Compound & Method & Result \\
\hline
BaSiO$_3$(001) [P2$_1$2$_1$2$_1$]/AgAlTe$_2$(110) [I$\bar{4}$2d] interface & r²SCAN+rVV10 with HSE06 band edges & valence band offset ΔE$_v$ (positive if lower in AgAlTe$_2$) -2.80 eV; conduction band offset ΔE$_c$ (positive if lower in AgAlTe$_2$) 1.70 eV \\
Fd-3m MgRh2O4(110) on Fm-3m Mg2Si(110) & r²SCAN+rVV10 with HSE06 band edges & valence band offset ΔE$_v$ (positive if lower in Mg$_2$Si) -1.44 eV; conduction band offset ΔE$_c$ (positive if lower in Mg$_2$Si) 1.14 eV \\